When S adsorbed on clean Nb(110), coverage 9.8 nm⁻² (surface area of 0.92 nm² per cell) is calculated with r2SCAN+rVV10 (remark: a rebuilt layer, which a real surface needn't reach; this method missed its lab check on level shifts), the work function Φ is 5.12 eV and the Δφ vs. the unmodified surface is 0.43 eV.

When the reaction Si-CH3 + CH3OH → Si-OCH3 + CH4 of one molecule with one Si-CH3 bond in OSG network (SiCOH) of composition Si$_{22}$C$_{22}$O$_{33}$H$_{66}$ with as many CH3 groups as silicon atoms (a single 1.85 Å bond, picked for its low TS energy, between the attacked Si (bound to 2 O, 2 C) and the leaving C (bound to 3 H, 1 Si, angles to the bond 111°, 111°, 112°)) is calculated with rev-vdW-DF2 on r2SCAN+rVV10 geometries (remark: barely checked against measurements; the glass is a bond-switching model; probably about 0.2 eV too low, to judge by coupled cluster on molecules), the transition-state energy relative to the gas-phase molecule and pristine glass is 1.47 eV and the barrier height from the molecule's lowest-energy configuration adjacent to the bond is 1.73 eV.

When the second transition state in the aqueous cleavage of the Si-N bond of Si(NH2)2(OH)-NHSiH3 (a cluster model of silicon nitride) by water (no further explicit waters, etchant at 1 mol/L, associative path; at this point: Si-N breaks and H transfer) is calculated with ωB97M-V/SMD//B3LYP-D4, the Wiberg bond order between the central Si and the leaving N is 0.39, the IAO charge on the central Si atom is 1.78 e and the leaving-nitrogen IAO charge is -1.09 e.

We ran r2SCAN+rVV10 on a surface Si atom (bonded to 4 O, and to Co of the adsorbate; 1.5 Å below the adsorbate-free surface's top heavy atom) beside intact adsorbed CoCp(CO)2 on dried non-crystalline SiO$_2$ with strained, surface-exposed Si and free OH at an areal density of 1.4 nm⁻² (θ = 0.69 nm⁻²) (remark: one small patch, and a learned potential made the glass; the surface is metastable, as it has a lower form; at best metastable, as a reacted form is lower) and found that its d$_{min}$(Si–O) is 1.70 angstrom, its distance from Si to its farthest bonded O neighbor is 1.73 angstrom and its substrate–adsorbate bond distance d(Si–Co) is 2.62 angstrom.

We ran GGA-PBEsol on a 5-atom W cluster on bare β-Si$_3$N$_4$(0001) (lowest-energy structure found, unreacted with the surface) (remark: the same calculation in r2SCAN+rVV10 missed its lab check; an atom lies within the surface; the intact adatom is only metastable; the surface is metastable, as it has a lower form; the flat form isn't level) and found that its average adatom–adatom binding energy per atom of the cluster, isolated-adatom reference (positive = attractive) is -0.03 eV and its ΔE for detaching one adatom to infinite separation on the surface is -0.36 eV.

We ran HSE06 on r2SCAN geometries on an added Zn atom in a-Na$_2$Si$_2$O$_5$ (mean over the most stable site of each cell) (remark: not checked against measurements; a learned potential made the glass) and found that its transition level ε(2+/0) measured from the VBM is 3.66 eV.

When the surface reaction Ru(dmpd)2* -> Ru(CH$_3$C(CH$_2$)CHC(CH$_2$)CH$_2$)(dmpd)* + H* over the (10$\bar{1}$5) facet of Ru precovered with 5.9 CO per nm² (1.69 nm² cell, dmpd: 2,4-dimethylpentadienyl) is calculated with rev-vdW-DF2 (remark: this method missed its lab check on clean surfaces' barriers), the energy barrier for the surface reaction from the adsorbed initial state is 0.34 eV.

We ran LAK on r2SCAN geometries on diamond (Fd-3m) with In on 1.56% of the C sites (2.8×10²¹ cm⁻³) (periodic array of neutral dopants, at the undoped r2SCAN lattice, no spin-orbit coupling) (remark: not checked against measurements) and found that its minority-spin energy shift of the lowest split CBM component (doped minus undoped) is 0.011 eV, its spectral weight of the lowest minority-spin CBM-derived level is 49 %, its dopant-induced shift ΔE of the second-lowest sublevel of the minority-spin conduction-band edge is 0.110 eV and its spectral weight of the 2nd-lowest sublevel of the split CB edge for minority spin is 38 %.

We ran rev-vdW-DF2//r2SCAN+rVV10 on the etch step F(g) → F (on the site's own Si), with the surface's Si-Si (the named bond) parted (the first reaction of F• near the Si-Si back bond of (*Si)2SiCl2; once the site has reacted with 1 Cl2) on Si(100)(2×1)-Cl, one Cl atop each dimer atom (surface area of 1.18 nm² per cell) (remark: not checked against measurements; includes the strain of a crowded layer; its electronic state is in doubt) and found that its reaction energy from the separated reactants to the product is -4.58 eV.

We ran rev-vdW-DF2 on COOH adsorbed on Ir(211) with a precoverage of 9.1 CO nm⁻² (in-plane cell area 1.09 nm²) and found that its shortest interfacial O–Ir bond, adsorbate O to surface Ir is 2.15 angstrom, its shortest interfacial C–Ir bond, adsorbate C to surface Ir is 2.01 angstrom, its longest oxygen-carbon bond length in the adsorbate is 1.32 angstrom and its intramolecular O–H bond length of the adsorbed species is 0.99 angstrom.

When substitutional P adjacent to substitutional P (P$_{Ge}$–P$_{Ge}$) in germanium (total magnetization (μB): 1 for q = +1, 0 for q = 0) is calculated with HSE06 + one-dimensional multiphonon theory (remark: the pair isn't bound at some charges; from an extrapolated curve; other routes probably dominate; such values missed their lab check badly, and real capture can be far faster), the σ$_n$ (direct multiphonon, 300 K, q = +1) is 6.9e-15 cm², the σ$_n$ (direct multiphonon, 150 K, q = +1) is 1.2e-15 cm², the σ$_n$ (direct multiphonon, 450 K, q = +1) is 1.2e-14 cm², the direct multiphonon rate coefficient for electron capture at T = 300 K into the defect with initial charge q = +1 is 1.7e-07 cm³/s and the E$_σ$ for electron capture near 300 K, initial charge state q = +1 is 0.05 eV.

We ran HSE06 on r2SCAN geometries on an H atom (neighbours Zn at 1.71 Å (which has 4 O), In at 1.87 Å (5 O), Zn at 2.17 Å (3 O); nearest O at 2.62 and 2.63 Å) at interstitial H (charge -1; as H on metal; nearest metals Zn at 1.7 Å, In at 1.9 Å, Zn at 2.2 Å, Zn at 3.3 Å and Zn at 3.3 Å) in amorphous In-Ga-Zn oxide (In:Ga:Zn = 5:1:6) (remark: such values missed their lab check, which had only other elements; a learned potential made the glass; usually not the lowest form at this charge) and found that its nuclear quadrupole coupling constant C_Q of ²H is 0.069 MHz and its EFG asymmetry parameter η is 0.14.

When an ordered monolayer of the alcohol C18H38O (R-OH → RO* + H*, R = octadecyl, H* on a surface anion) on clean (10$\bar{1}$0) facet of GaN is calculated with BEEF-vdW on rev-vdW-DF2 geometries (remark: not checked against measurements; a small difference, which magnifies errors), the reaction energy per additional molecule as coverage goes from 2.43 to 3.04 nm⁻² (negative if favourable) is -3.5 eV and the reaction energy per additional molecule as coverage goes from 3.04 to 4.06 nm⁻² (negative if favourable) is -3.7 eV.

We ran HSE06 on substitutional Ti (Ti$_{C}$) in diamond (carbon) (charge +1, spin 1/2, about C1 symmetry, nucleus: Ti with 12 C at 1.81 to 2.61 Å, part of the defect and with the most spin) (remark: not checked against measurements) and found that its quadrupole coupling constant eQV_zz/h for titanium-47 is 18.2 MHz and its EFG asymmetry parameter η is 0.67.

We ran r²SCAN on the substitutional-interstitial Mn-N pair (Mn on the Cu site) in copper dialuminide (I4/mcm) (θ-phase, 96 lattice sites per supercell, pair distance 5.69 Å, sharing no host neighbours, N sitting next to 4 Al atoms) (remark: the functionals find different magnetic states) and found that its local magnetic moment on Mn is 2.80 Bohr magnetons and its local magnetic moment on N is 0.00 Bohr magnetons.

When gaseous PtCp2⁻ (doublet, rearranged, anion of: bis(cyclopentadienyl)platinum) is calculated with ωB97X-D3(BJ), the Hirshfeld atomic charge of Pt is 0.20 e and the Hirshfeld spin on Pt is 0.52.